DFT results

When CuGaSe2 (chalcopyrite, I-42d) is measured, the density is 5.56 g/cm³. With DFT (r2SCAN), we obtain for CuGaSe2 (P3m1) a D_calc of 5.467 g/cm³, an average nearest-neighbor distance of 2.378 Å, a cell parameter a of 3.965 Å, a c-axis length of 6.498 Å and a mean distance d_avg of the 4 nearest atoms from the Ga site of 2.482 Å.